DFT results

RPBE//rev-vdW-DF2 run on the reaction CH3CHCH2* → CH3CHCH* + H* on Cu(111) (remark: the reactant is unbound in this method, so this means little) finished: transition-state energy relative to the adsorbed reactant = 1.40 eV
rev-vdW-DF2 run on HCN(ads) → CH(ads) + N(ads) on the Ru(101̄1) surface (remark: this method missed its lab check) finished: transition-state energy relative to the adsorbed reactant = 0.85 eV, transition-state energy relative to the gas-phase reactant = -1.59 eV
optB88-vdW//rev-vdW-DF2 run on fragmentation of cyclo[C(CH₂CH₃)(SiCl₂)CHCHCHCH] into ethylcyclopentadienyl and SiCl₂ (all species adsorbed) on the (011) plane of IrSi (Si termination, axes ordered b < a < c) (remark: the same calculation in rev-vdW-DF2 missed its lab check) finished: transition-state energy relative to the adsorbed reactant = 1.04 eV
RPBE//rev-vdW-DF2 run on loss of one H atom from adsorbed COH to the Al/Co-terminated CoAl(110) surface, leaving CO* and H* finished: transition-state energy relative to the adsorbed reactant = 0.97 eV
rev-vdW-DF2 run on splitting of Ti(CH₃)(NH)Cl₃* into Ti(CH₃)Cl₃* + NH* on the mixed nitrogen/titanium-terminated TiN(100) surface (remark: this method missed its lab check; the barrier may be too low, as DFT didn't follow the whole path) finished: transition-state energy relative to the adsorbed reactant = 1.95 eV
rev-vdW-DF2 run on reaction Rh(acac)(cod)* → Rh(CH3C(O)CHC(CH2)O)(cod)* + H* on Rh(111) precovered with 5.7 NH per nm², 1.57 nm² cell, acac: acetylacetonate, cod: 1,5-cyclooctadiene (remark: this method missed its lab check on clean surfaces' barriers) finished: transition-state energy relative to the adsorbed reactant = 1.31 eV
optB88-vdW//rev-vdW-DF2 run on the reaction NHNH* → 2 NH* on Mo/N-terminated β-Mo2N(001) (remark: the same calculation in rev-vdW-DF2 missed its lab check) finished: transition-state energy relative to the adsorbed reactant = 1.10 eV, transition-state energy relative to the gas-phase reactant = -2.48 eV
rev-vdW-DF2 run on the reaction CH3CH2CH2CH* → CH3CH2CH2C* + H* on Ni(111) (remark: this method missed its lab check) finished: transition-state energy relative to the adsorbed reactant = 0.16 eV
RPBE//rev-vdW-DF2 run on iodine transfer from adsorbed SiClI to the Si-terminated (101̄1) surface of hexagonal MoSi₂ to form adsorbed SiCl (remark: the surface itself rearranges; the saddle has no imaginary mode on a rigid slab; the barrier may be too low, as DFT didn't follow the whole path) finished: transition-state energy relative to the adsorbed reactant = 0.24 eV
RPBE//rev-vdW-DF2 run on splitting of CH₂NC* into CH₂* + CN* on the mixed aluminum/rhodium-terminated RhAl(110) surface finished: transition-state energy relative to the adsorbed reactant = 0.63 eV
RPBE//rev-vdW-DF2 run on SiH₂F₂(ads) → SiHF₂(ads) + H(ads) on C54-TiSi₂(131) (Si/Ti termination, a < b < c) finished: transition-state energy relative to the adsorbed reactant = 0.05 eV, transition-state energy relative to the gas-phase reactant = -0.51 eV
optB88-vdW//rev-vdW-DF2 run on the reaction RuF5* → RuF4* + F* on Al-terminated RuAl(100) (remark: the same calculation in rev-vdW-DF2 missed its lab check; it probably has a faster way to split) finished: transition-state energy relative to the adsorbed reactant = 0.62 eV, transition-state energy relative to the gas-phase reactant = -8.57 eV
RPBE//rev-vdW-DF2 run on the reaction CH3CCHCCH2* → CH2CCHCCH2* + H* on Si-terminated PtSi(011) (axes b < a < c) finished: transition-state energy relative to the adsorbed reactant = 1.73 eV
optB88-vdW//rev-vdW-DF2 run on splitting of CH₃NCCH₂* into CH₃N* + CH₂C* on the mixed aluminum/nickel-terminated NiAl(110) surface (remark: the same calculation in rev-vdW-DF2 missed its lab check) finished: transition-state energy relative to the adsorbed reactant = 1.18 eV, transition-state energy relative to the gas-phase reactant = -0.73 eV
optB88-vdW//rev-vdW-DF2 run on CH₃C(ads) → CH₂C(ads) + H(ads) on the Ir(211) surface (remark: the same calculation in rev-vdW-DF2 missed its lab check) finished: transition-state energy relative to the adsorbed reactant = 0.68 eV
rev-vdW-DF2 run on SiBrCl₃(ads) → SiBrCl₂(ads) + Cl(ads) on Si-terminated Mo₃Si(110) (remark: this method missed its lab check; an adsorbed state has a lower form, perhaps behind a barrier; DFT didn't follow the whole path) finished: transition-state energy relative to the adsorbed reactant = 0.17 eV
optB88-vdW//rev-vdW-DF2 run on dissociation of adsorbed cyclo[C(CH₂CH₃)CH₂CH₂CH₂CHCH] into cyclo[C(CH₂CH₃)CH₂CH₂CHCHCH]* and H* on Mo(111) (remark: the same calculation in rev-vdW-DF2 missed its lab check) finished: transition-state energy relative to the adsorbed reactant = 0.28 eV
r2SCAN+rVV10//rev-vdW-DF2 run on reaction Al(N(CH3)2)(C2H5)2* → Al(N(CH3)2)(C2H5)* + C2H5* on Al/Sc-terminated Al3Sc(111) (remark: the same calculation in rev-vdW-DF2 missed its lab check) finished: transition-state energy relative to the adsorbed reactant = 0.50 eV, transition-state energy relative to the gas-phase reactant = -1.47 eV
optB88-vdW//rev-vdW-DF2 run on the reaction AlH(iPr-amd)* → Al(iPr-amd)* + H* on Co(0001), iPr-amd: N,N'-diisopropylacetamidinate (remark: the same calculation in rev-vdW-DF2 missed its lab check) finished: transition-state energy relative to the adsorbed reactant = 0.24 eV
r2SCAN+rVV10//rev-vdW-DF2 run on reaction SiH2N(C(CH3)(NCH3))(CH3)* → Me-amd* + SiH2* on Sc/Si-terminated ScSi(010) (axes c < a < b), Me-amd: N,N'-dimethylacetamidinate (remark: the same calculation in rev-vdW-DF2 missed its lab check; the program warned about an electronic state) finished: transition-state energy relative to the adsorbed reactant = 0.05 eV
rev-vdW-DF2 run on reaction Co(iPr-amd)2* → Co(iPr-amd)* + iPr-amd* on Co/Si-terminated CoSi(100), iPr-amd: N,N'-diisopropylacetamidinate (remark: this method missed its lab check; close to its periodic image, so may depend on the cell's size; the barrier may be far too high, as the path may not begin at the reactant's lowest pose; only an estimate, as no saddle converged) finished: transition-state energy relative to the adsorbed reactant = 1.44 eV
optB88-vdW//rev-vdW-DF2 run on CH₃C(CH₃)N* → CH₃C(CH₂)N* + H* on the N-terminated ε-TaN(101̄1) surface (remark: the same calculation in rev-vdW-DF2 missed its lab check) finished: transition-state energy relative to the adsorbed reactant = 0.74 eV
rev-vdW-DF2 run on *SiI₃N(C(CH₃)(NCH₃))(CH₃) dissociation to *Me-amd + *SiI₃ on the Si termination of RhSi(011) (MnP-type cell with b < a < c), Me-amd: N,N'-dimethylacetamidinate (remark: this method missed its lab check; a lower, chelated state may have been missed; only an estimate, as no saddle converged; a reactant or product has no intact minimum; further bonds break past the saddle) finished: transition-state energy relative to the adsorbed reactant = 0.55 eV
r2SCAN+rVV10//rev-vdW-DF2 run on SiH₂I₂(ads) → SiHI₂(ads) + H(ads) on Si-terminated CoSi₂(111) (remark: the same calculation in rev-vdW-DF2 missed its lab check; the saddle is mainly another motion than the bond's breaking) finished: transition-state energy relative to the adsorbed reactant = 0.27 eV, transition-state energy relative to the gas-phase reactant = -0.27 eV